Crystal, Space group, System, Functional, Remark, Result
Sr3InO(100) slab, "Pm-3m, #221", -, RPBE, -, adsorption energy of H by RPBE -0.52 eV; adsorption energy of NH2 by RPBE -0.82 eV; adsorption energy of H less that of NH2 by RPBE 0.30 eV
VNiSi(210) slab, "Pnma, #62", -, RPBE, -, adsorption energy of H by RPBE -0.65 eV; adsorption energy of N by RPBE -0.98 eV; adsorption energy of H less that of N by RPBE 0.33 eV
ZrTeSe(11-20) slab, "P3m1, #156", -, RPBE, -, adsorption energy of H by RPBE 0.57 eV
Hf2CP(10-10) slab, "P63/mmc, #194", -, RPBE, -, adsorption energy of H by RPBE -0.077 eV
Nb6Ni16Si7, "Fm-3m, #225", -, RPBE, -, adsorption energy of H by RPBE -0.90 eV
Sb2TeSe2(0001) slab, "R-3m, #166", -, RPBE, -, adsorption energy of H by RPBE 1.04 eV
CuIn3Sb2Te2(001) slab, "P-4m2, #115", -, RPBE, -, adsorption energy of H by RPBE 1.33 eV
Ag2SbSe3, "Pnma, #62", -, RPBE, relaxed again to a c axis 9% longer than its try's, adsorption energy of H by RPBE -0.03 eV
WC-type ZrSe(10-10) slab, "P-6m2, #187", slab: large, RPBE, -, adsorption energy of H by RPBE -1.17 eV
Ca2Pt7InP3, I-4m2, (116) surface, RPBE, -, adsorption energy of H by RPBE -0.42 eV; adsorption energy of CH3 by RPBE 0.53 eV; adsorption energy of H less that of CH3 by RPBE -0.95 eV
CaPt3P, P4/nmm, (201) surface, RPBE, -, adsorption energy of H by RPBE -0.47 eV; adsorption energy of S by RPBE -1.714 eV; adsorption energy of H less that of S by RPBE 1.24 eV
lautite (CuAsS), -, (100) surface, RPBE, -, adsorption energy of H by RPBE 0.11 eV; adsorption energy of OH by RPBE 1.13 eV; adsorption energy of H less that of OH by RPBE -1.02 eV
Pd6B(001) slab, "C2/c, #15", -, RPBE, -, adsorption energy of H by RPBE -0.33 eV
Pr2ZnBi4, "P-4m2, #115", -, RPBE, −0.16 eV on another face, adsorption energy of H by RPBE 0.26 eV
CsCl-type SrCd(110) slab, -, -, RPBE, relaxed again to a volume 9% larger than its try's, adsorption energy of H by RPBE -0.27 eV
Ag2CdSiTeS3(010) slab, "Cm, #8", -, RPBE, relaxed again to a volume 8% larger than its try's, adsorption energy of H by RPBE 1.08 eV